Simulation summary

monoclinic HfO2(010) between Mo(110) electrodes, O atom (bonded to 2 Mo at 2.15 to 2.27 Å and 2 Hf at 2.17 to 2.21 Å; 1.6 Å into the monoclinic HfO2(010) from the electrode's outer plane) in a stack by LAK ΔSCF on r2SCAN geometries (remark: atoms' shifts narrowly missed their lab check; one small model of the interface; the shift's zero is unsure by a few tenths of an eV) -> oxygen 1s binding energy minus its average over the monoclinic HfO2(010) region 3 to 5.5 Å away from the metal -0.36 eV
interstitial B at a Σ5 (210)[001] symmetric tilt grain boundary in C1-structured NiSi2, area per solute atom of 1.30 nm² by PBEsol (remark: not checked against measurements) -> interstitial segregation energy from bulk NiSi2 at the lowest-energy segregation site (negative if exothermic) -3.34 eV
Si(001)-(2×1):H surface, apart from the reacting sites, reaction Cl* + H* → HCl(g) (recombinative desorption; both atoms leave one Si atom) with both atoms from the first of two neighbouring top atoms that aren't dimerised (SiH-Cl and SiH-H), 2.36 nm² simulation cell by transition-state theory on ωB97M-V//r2SCAN+rVV10 with a CCSD(T) cluster correction (remark: r2SCAN+rVV10 missed its lab check on barriers) -> log10(k/s⁻¹) at 400 °C -7.7, log10(k/s⁻¹) at 600 °C -2.8, log10(k/s⁻¹) at 800 °C 0.4, log10(k/s⁻¹) at 1000 °C 2.5
Pt3O4 (space group Pm-3n) by rev-vdW-DF2 (remark: not checked against measurements; open d shells are described poorly without a U) -> ΔGf(200 °C) from Pt(s) and O2(g, 1 bar), harmonic approximation -0.269 eV/atom, ΔGf(300 °C) from Pt(s) and O2(g, 1 bar), harmonic approximation -0.216 eV/atom, ΔGf(400 °C) from Pt(s) and O2(g, 1 bar), harmonic approximation -0.163 eV/atom
gaseous MoCl4I⁺, singlet, cation of: tetrachloroiodomolybdenum by ωB97X-D3(BJ) (remark: a ground state's spin is unsure) -> zero-point vibrational energy 0.188 eV, lowest harmonic frequency 35 1/cm, highest harmonic frequency 459 1/cm
gas-phase dissociative ionization e⁻ + SiH2(thf) → SiH(thf)⁺ + H + 2 e⁻, thf: tetrahydrofuran by CCSD(T)//ωB97X-D3(BJ) (remark: not checked against measurements) -> thermodynamic threshold energy at 0 K 8.92 eV
ferroelectric LiNbO3 (space group R3c), Zn on Li's site by HSE06 (remark: this method missed its lab check on levels) -> emission linewidth at 300 K for hole capture by the 0 charge state 0.60 eV
hexagonal Al5 W1 (space group P6_322), V_Al-V_W divacancy by RPBE + transition-state theory with r2SCAN vibrations (remark: the same calculation in r2SCAN missed its lab check on diffusion in compounds; a lower path may exist; uses lower magnetic states in which it wasn't relaxed) -> log10 D_defect (cm²/s) at 300 °C, in-plane (⊥ c) -31.4
amorphous InGaZnO4, Ga atom (bonded to 4 O; 3.88 Å from the defect) at an O vacancy holding two H (charge +2; as one H on metal and a hydroxyl; the missing O was bonded to 3 In and 1 Zn; nearest metals In at 2.0 Å, In at 2.3 Å, In at 2.4 Å, Zn at 2.4 Å and Zn at 3.0 Å) by r2SCAN (remark: not checked against measurements; a learned potential made the glass; without the cell's charged background, about 0.2 eV higher per unit of positive charge; with the core hole its sign may differ) -> Ga 1s BE shift (initial state only) vs. mean Ga BE of the defect-free film 0.14 eV, initial-state contribution to the Ga 1s binding energy shift, referenced to the same atom with no defect present 0.16 eV
molecular O2 at an interstitial site in a-In-Zn-O (In:Zn atomic ratio 1:5), average over sites adjacent to voids by HSE06 (remark: a learned potential made the glass; not checked against measurements, and a related check on crystals missed) -> (-/2-) thermodynamic transition level below the conduction band edge 0.35 eV
amorphous indium gallium oxide with an atomic In:Ga ratio of 3:1, O atom (bonded to 4 In; 3.01 Å from the defect) at an O vacancy (charge +2; the missing O was bonded to 3 In; nearest metals In at 2.2 Å, In at 2.3 Å, In at 2.3 Å, In at 3.6 Å and In at 3.6 Å) by r2SCAN (remark: not checked against measurements; a learned potential made the glass; without the cell's charged background, about 0.2 eV higher per unit of positive charge; with the core hole its sign may differ) -> O 1s BE shift (initial state only) vs. mean O BE of the defect-free film 0.13 eV, initial-state contribution to the O 1s binding energy shift, referenced to the same atom with no defect present 0.21 eV
dissociative ionization of gaseous MoBr4 into MoBr3 + Br⁺ + 2 e⁻ by electron impact by PBE0-D3(BJ)//ωB97X-D3(BJ) (remark: not checked against measurements) -> thermodynamic threshold energy at 0 K 14.64 eV